substitutional Y on the Hf site with a paired O vacancy at the 180° domain boundary on the (100) plane in polar Pca2₁ HfO<sub>2</sub>, same tetragonal distortion in both domains, no polar-layer offset, q = +1, complex at nonpolar parent coordinates (0, 0, 0) and (0.25, -0.25, 0.25), 3-coordinate O site, 51 Å² of DW per complex, DW motion without O leaving its cation tetrahedron
functional: r2SCAN on r2SCAN+rVV10 geometries
remark: not checked against measurements; depends on the cell's width
intrinsic domain-wall motion barrier (no defect) for the same wall area: 0.321 eV